Computed values

O9 Pb3 Ti2 Zr1 (Pmm2, #25), -1% isotropic strain within the (001) plane by r2SCAN => atomic volume 13.6 Å^3/atom
Hf2Pt3S2Se8 (P-3m1) by LDA => electronic density of states near the Fermi level (within about 0.4 eV) 0.178 states/eV per atom